cyclo[C(CH₂CH₃)CH₂CH₂CHCH](ads) on Ru(0001) / rev-vdW-DF2 / Bader charge on the adsorbate (net): -0.34 e / Δφ on adsorption at 1.02 nm² per adsorbate: -1.14 eV / highest harmonic wavenumber of the adsorbate: 3024 cm-1
NH₂NH adsorbed on CH₂CHCH₂-precovered Rh(111) with 3.0 CH₂CHCH₂ per nm², supercell area of 1.01 nm² / rev-vdW-DF2 / Bader charge on the adsorbate (net): -0.20 e / adsorption-induced work function change: -0.51 eV / highest harmonic wavenumber of the adsorbate: 3346 cm-1
NEt3 adsorbed on Si(100)-(2×1), with one H on each dimer atom, 0.85 intact molecules per nm² / r2SCAN+rVV10 / Bader charge on the adsorbate (net, positive for electron loss): 0.00 e / VL shift upon adsorption: -0.26 eV
HCOOH on amorphous SiO₂ (4.1 F per nm²), 0.69 intact molecules per nm² / r2SCAN+rVV10 (remark: one small patch, and a learned potential made the glass; the surface is metastable, as it has a lower form) / Bader charge on the adsorbate (net, positive for electron loss): -0.01 e / VL shift upon adsorption: -0.05 eV
CHCHCHCHCHO_ads on molybdenum (110) / rev-vdW-DF2 / Bader charge on the adsorbate (net): -1.88 e / Δφ on adsorption at 1.12 nm² per adsorbate: -0.57 eV / highest harmonic wavenumber of the adsorbate: 3065 cm-1
CCH₂CH₂CCCHCHC_ads on iridium (111) / rev-vdW-DF2 / Bader charge on the adsorbate (net): -0.73 e / Δφ on adsorption at 1.03 nm² per adsorbate: -1.23 eV / highest harmonic wavenumber of the adsorbate: 3092 cm-1
atomic O adsorbed on amorphous HfO2 with 6.7 F per nm², adsorbate surface density 0.84 × 10¹⁸ m⁻² / r2SCAN+rVV10 (remark: one small patch, and a learned potential made the glass; the surface is metastable, as it has a lower form; a bond of the surface opens) / Bader charge on the adsorbate (net, positive for electron loss): -0.68 e / VL shift upon adsorption: 0.21 eV / modulus of the adsorbate's Hirshfeld-projected spin magnetic moment: 0.00 μ_B